DFT results

HfTa5N6 (P-3m1), B substituting for N (site 3 of 3), 1 in 24
functional: HSE06
substitution energy: 2.0 eV

LaPdZnGe2 (I-4m2), Ni substituting for Zn, 1 in 5
functional: r²SCAN
substitution energy: 0.0 eV

In3Ga2PSb4 (R3m), Ge substituting for Sb (site 2 of 4), 1 in 16
functional: PET-OMAD-S (machine-learned potential)
substitution energy: 0.5 eV

Y3CuSiS7 (P63), Se substituting for S (site 1 of 3), 1 in 28
functional: HSE06
remark: doubtful: it includes the strain energy of another functional's geometry
substitution energy: 0.4 eV

MgScPt (P31m, #157), Pt-site Pd (next to 6 Mg and 3 Sc), site fraction 1/18
functional: MACE-MPA-0 (machine-learned potential)
substitution energy: 0.8 eV

LaRhAgGa2 (Cmme), Li substituting for Ag, 1 in 6
functional: SevenNet-l3i5 (machine-learned potential)
substitution energy: -0.1 eV

gamma titanium aluminide, Al-site Ag, site fraction 1/16
functional: LDA
remark: doubtful: it includes the strain energy of another functional's geometry
substitution energy: 0.7 eV

Ruddlesden-Popper Ba2ZrO4 (I4/mmm), Lu substituting for Ba, 1 in 10
functional: BLYP
remark: doubtful: it includes the strain energy of another functional's geometry
substitution energy: 1.5 eV

tantalum disilicide (TaSi$_{2}$) (P3$_{1}$12, #151), Ta-site Au, site fraction 1/9
functional: AM05
remark: doubtful: it includes the strain energy of another functional's geometry
substitution energy: 3.7 eV

Sr3AlO4F (I4/mcm), La substituting for Sr (10-fold site), 1 in 12
functional: PET-OMat-S (machine-learned potential)
substitution energy: -0.2 eV

RbZnInAs$_{2}$ (C2/m, #12), Zn-site Cu, site fraction 1/6
functional: HSE06
remark: doubtful
substitution energy: 1.0 eV

Zr$_{5}$CuSb$_{3}$ (P6$_{3}$/mcm, #193), Cu-site Fe, site fraction 1/4
functional: PBEsol
substitution energy: 0.6 eV

Ga$_{2}$AlB$_{3}$As$_{6}$ (P1, #1), As-site Te (site 5 of 6), site fraction 1/24
functional: LDA
remark: doubtful: it includes the strain energy of another functional's geometry
substitution energy: 1.4 eV

beta-strontium orthosilicate, Sr-site Ru (17-fold site), site fraction 1/8
functional: PBEsol
substitution energy: 8.8 eV

BaAu2GaAl (Cmme), Cd substituting for Au (4-fold site), 1 in 12
functional: PET-OMat-S (machine-learned potential)
substitution energy: 1.0 eV

orthorhombic copper germanate (Pmma, #51), Cu-site Sb, site fraction 1/8
functional: PET-OMat-S+D3(BJ) (machine-learned potential)
remark: not the ground state
substitution energy: -0.9 eV

Ga4NPAs2 (I-42m), Al substituting for Ga, 1 in 16
functional: SevenNet-l3i5 (machine-learned potential)
substitution energy: -0.8 eV

orthorhombic barium indate, In-site Ti (4-fold site), site fraction 1/8
functional: HSE06
remark: doubtful: it includes the strain energy of another functional's geometry
substitution energy: -4.4 eV

Ca$_{2}$Pt$_{2}$In$_{3}$Ga (Cm, #8), Ca-site Hf (next to 3 Ga, 7 In and 3 Pt), site fraction 1/8
functional: PET-OMAD-S (machine-learned potential)
substitution energy: 1.0 eV

IrPdGe (P4/nmm, #129), Ir-site Ni, site fraction 1/8
functional: PBEsol
substitution energy: -0.9 eV

Zr$_{2}$TiSn$_{2}$Se$_{10}$ (P3m1, #156), Sn-site Al (site 1 of 2), site fraction 1/6
functional: MS1
remark: doubtful: it includes the strain energy of another functional's geometry
substitution energy: -0.4 eV

tetragonal SrTiO3 (I4/mcm), Rh substituting for Ti, 1 in 8
functional: PBEsol
remark: doubtful: the cell isn't fully relaxed
substitution energy: 7.6 eV

indium phosphate (InPO$_{4}$) (I4$_{1}$/amd, #141), In-site Ge, site fraction 1/6
functional: HSE06
remark: doubtful: it includes the strain energy of another functional's geometry
substitution energy: 3.0 eV

Cd$_{3}$HgZn$_{2}$Te$_{6}$ (Pm, #6), Te-site Cl (next to 1 Cd and 3 Zn), site fraction 1/12
functional: PBEsol
substitution energy: 0.4 eV

SrLaRu$_{2}$Ge$_{2}$ (P4mm, #99), Ge-site Ga (site 1 of 2), site fraction 1/8
functional: AM05
remark: doubtful: it includes the strain energy of another functional's geometry
substitution energy: 0.6 eV

D022 vanadium trialuminide, Al-site Sn (site 2 of 2), site fraction 1/27
functional: r2SCAN+SOC
substitution energy: 1.3 eV

Sc4Sb3Te (Cmmm), In substituting for Sc (next to 5 Sb and 1 Te), 1 in 16
functional: PET-OMat-S (machine-learned potential)
substitution energy: 2.6 eV

CaTlI$_{3}$, Tl-site Cd in a sheet, site fraction 1/6
functional: LDA
remark: doubtful: it includes the strain energy of another functional's geometry
substitution energy: 1.6 eV

ScTiCu$_{4}$GaAl (P4/mmm, #123), Al-site Ge, site fraction 1/4
functional: r²SCAN
substitution energy: 0.7 eV

sphalerite-type cadmium telluride, Cd-site Ni, site fraction 1/16
functional: vdW-DF-C09
remark: doubtful: it includes the strain energy of another functional's geometry
substitution energy: 1.8 eV

Pt5NiP (P4/mmm), Cu substituting for Ni, 1 in 4
functional: PBEsol
remark: doubtful
substitution energy: -0.3 eV

Heusler TiPd$_{2}$Sn (Fm$\bar{3}$m, #225), Pd-site Ag, site fraction 1/16
functional: PET-OMat-S (machine-learned potential)
substitution energy: 1.3 eV